First-principles data

BaAl2Ge2 (Pnma) was studied in HSE06+SOC, where its intrinsic a-axis conductivity per unit relaxation time (σa/τ) at room temperature equals 7.4 ×10¹⁸ per Ω m s, its intrinsic a-axis conductivity per unit relaxation time (σa/τ) at T = 600 K equals 9.6 ×10¹⁸ per Ω m s, its intrinsic a-axis conductivity per unit relaxation time (σa/τ) at T = 900 K equals 12 ×10¹⁸ per Ω m s, its undoped conductivity σ along lattice vector b divided by scattering time τ at room temperature equals 15 ×10¹⁸ per Ω m s, its undoped conductivity σ along lattice vector b divided by scattering time τ at 600 K equals 20 ×10¹⁸ per Ω m s and its undoped conductivity σ along lattice vector b divided by scattering time τ at 900 K equals 27 ×10¹⁸ per Ω m s.